DFT results

HfSSe/HfS2 heterobilayer (top/bottom) in AbC/CaB stacking, upper layer S-Hf-Se bottom to top, sites labeled bottom to top, uppercase for anions and lowercase for cations, strained to the same lattice parameter | DFT-LDA (remark: not checked against measurements) | energy relative to AbC AbC stacking: 67.81 meV per unit cell | interlayer spacing between the facing atomic planes: 3.370 Å | electrostatic potential step (vacuum above minus below): -31.6 mV
4H-silicon carbide (P6_3mc), silicon on the carbon site complexed with a vanadium-for-silicon substitution, 4H polytype, charge -1, spin 1, on the quasi-cubic site of C and the quasi-cubic site of Si, about C3v symmetry, nucleus: C with 3 Si at 1.83 to 1.84 Å and 1 V at 2.00 Å, 2.0 Å from the atom with the most spin, mean of 3 alike | DD-PBE0 on HSE06 geometries | isotropic ¹³C hyperfine coupling a: -9.25 MHz | axial ¹³C hyperfine coupling b (A∥ = a + 2b): 1.55 MHz | net spin on the atom (in its Voronoi cell): 0.015 electrons
first intermediate in the aqueous cleavage of the B-N bond of B(NH2)2-NHB(NH2)2 (a cluster model of boron nitride) by HF2⁻, 3 further explicit waters, etchant at 1 mol/L, associative path; at this point: adduct | ωB97M-V/SMD//B3LYP-D4 | B-N Wiberg bond order (bond to the leaving group): 0.86 | intrinsic atomic orbital charge on the central B: 0.83 e | intrinsic atomic orbital charge on the leaving N: -0.88 e | B-F Wiberg bond order (new bond): 0.67
Al(CH3)2Cl* → Al(CH3)Cl* + CH3* on the (110) face of IrAl, Al/Ir-terminated, with 9.8 F nm⁻² preadsorbed, 1.02 nm² of surface per periodic cell | harmonic transition-state theory on optB88-vdW//rev-vdW-DF2 (remark: the same calculation in rev-vdW-DF2 missed its lab check on clean surfaces' barriers; the surface itself rearranges; the layer rearranges into a higher form than its reference, and a lower one may exist; an adsorbed state may be short-lived; it may split as it lands; the layer has a lower arrangement that the search missed; the barrier may be too high, as the path starts above the reactants' lowest state; the saddle has no imaginary mode on a rigid slab; the search may have missed a lower arrangement of the layer; may include a further rebuilding of the surface; an earlier saddle may be higher; may be too fast, as any rise to the separated fragments isn't counted; further bonds break past the saddle) | log10 of the forward rate constant in s⁻¹ (200 °C): 8.3 | log10 of the forward rate constant in s⁻¹ (300 °C): 9.1 | log10 of the forward rate constant in s⁻¹ (400 °C): 9.7
an O vacancy with added H near the interface of Al2O3 on As-terminated In0.5Ga0.5As(001), 2.8 Å into the amorphous Al2O3 from interface 1, the upper As-terminated (001) face of In0.5Ga0.5As against Al2O3 | HSE (remark: one site in one model; one charge is only metastable; the glass itself may hold the carrier; includes a wider rearrangement of the stack; this method missed its lab check) | transition level above valence band of In0.5Ga0.5As (+1/-1): 0.67 eV
clean θ-TaN(0001) (Ta-terminated), ordered monolayer of the amine C10H6F17N (R-NH2 → RNH2*, R = 1H,1H,2H,2H-perfluorodecyl), 1-molecule cell, 3.36 molecules/nm² | r2SCAN+rVV10 on rev-vdW-DF2 geometries (remark: this kind of calculation missed its lab check; such changes were mostly too negative) | change in work function on coating: -1.55 eV
gas-phase dissociative ionization e⁻ + TeH(NEt2) → Te(NEt2)⁺ + H + 2 e⁻ | B2GP-PLYP-D3(BJ)//ωB97X-D3(BJ) (remark: not checked against measurements; a ground state's spin is unsure) | thermochemical threshold energy at 0 K: 9.61 eV
bare Si(100) p(2×2) surface with tilted dimers, surface Si atom (bonded to 3 Si, and to Cl of the adsorbate; 0.3 Å below the adsorbate-free surface's top heavy atom) beside the adsorbed product of the step SiCl3* → SiCl2* + Cl* (earlier: Si2Cl6 dissociates at its bond to SiCl3; SiCl3 = trichlorosilyl), coverage = 0.85/nm2 | r2SCAN+rVV10 (remark: the product may have lower forms) | shortest bond length Si-Si: 2.35 Å | longest bond length Si-Si: 2.40 Å | bond length Si-Cl (to the adsorbate): 2.08 Å
wurtzite AlN (P63mc), Ir on Al's site, net spin 1 μB at charge -3 and 0 μB at charge -4 | DD-r2SCAN (remark: an unsure charge correction; such values missed their lab check) | relaxation energy (charge -3, from the geometry of charge -4): 0.86 eV | Huang Rhys factor (charge -3, from the geometry of charge -4): 40 | effective phonon energy (charge -3, along the -3/-4 configuration coordinate): 17 meV | relaxation energy (charge -4, from the geometry of charge -3): 0.92 eV | Huang Rhys factor (charge -4, from the geometry of charge -3): 35 | effective phonon energy (charge -4, along the -3/-4 configuration coordinate): 22 meV
cobalt (Co) (Fm-3m), [010] step on the (100) surface, no reconstruction, monolayer-high, from the (401) vicinal surface with 6.9 Å wide terraces | LDA on rescaled PBEsol geometries (remark: such dipoles came out smaller than the few measured ones) | step dipole moment per period (positive if it lowers the work function): 0.167 D
C on O's site with added F near the interface of amorphous HfO2 on amorphous InGaZnO4, 3.1 Å into the amorphous InGaZnO4 from interface 1 | r²SCAN (remark: one site in one model; includes a wider rearrangement of the stack; an unsure charge correction; not checked against measurements) | binding energy (positive if bound) relative to interstitial F 5.0 Å into the amorphous InGaZnO4 (Fermi level at the VBM of amorphous InGaZnO4): 0.78 eV | binding energy (positive if bound) relative to interstitial F 5.0 Å into the amorphous InGaZnO4 (Fermi level at mid-gap of amorphous InGaZnO4): 0.78 eV | binding energy (positive if bound) relative to interstitial F 5.0 Å into the amorphous InGaZnO4 (Fermi level at the CBM of amorphous InGaZnO4): 0.78 eV
one additional Cl atom incorporated in an amorphous TiSi matrix, average over simulation cells, zero-point energy not included | RPBE on rescaled r2SCAN geometries (remark: not checked against measurements; a site's energy may be too low, if the glass itself settled; a most stable site has a host atom moved to another place, and a lower one may have been missed; a learned potential made the glass) | solution energy at the most stable site (per atom, from Cl2 gas): 0.04 eV